crystal; space group; system; functional; calculated band gap E_g [eV]
WMo3S3Se5; P3m1; -2.4% biaxial strain in the (0001) plane; DFT-PBEsol; 0.2